Computed values

Within PET-MAD-S 1.6 (machine-learned potential), Hf3Zr3PtSb2 (space group P-62m) is found to have an average volume per atom of 22 Å³/atom.
PCl2 (space group P-1) was studied in r2SCAN+D3(BJ), where its average volume per atom equals 27 Å³/atom.
Pt3CuAl2 (space group P3m1) was studied in mBEEF, where its average volume per atom equals 14 Å³/atom.
Within DFT-r2SCAN, Ti4CoNi3 (space group Cm) (Cm order with 50% unlike pairs) is found to have an average volume per atom of 13 Å³/atom.
Within MACE-MPA-0 (machine-learned potential), CsPbInCl6 (space group P312) (+0.75% biaxial strain parallel to (0001)) is found to have an average volume per atom of 40 Å³/atom.
Within DFT-PBEsol, Sr3Ag4Si2 (space group C2/m) is found to have an average volume per atom of 25 Å³/atom.
NiAl4 (space group I4/m) (-2.4% biaxial strain parallel to (001)) was studied in PET-OMat-S (machine-learned potential), where its average volume per atom equals 14 Å³/atom.
HfSe2 (space group R-3m) was studied in DFT (LDA), where its average volume per atom equals 24 Å³/atom.
Within rev-vdW-DF2, ZrSnS3Se (space group Cm) is found to have an average volume per atom of 24 Å³/atom.
Within DFT-PBEsol, Pd2CuIn (space group Fm-3m) is found to have an average volume per atom of 15 Å³/atom.
Within DFT-r2SCAN, Ti2TaFe (space group P4/mmm) is found to have an average volume per atom of 15 Å³/atom.
Within MACE-MPA-0 (machine-learned potential), Ta3PdNi2 (space group P4/mmm) is found to have an average volume per atom of 15 Å³/atom.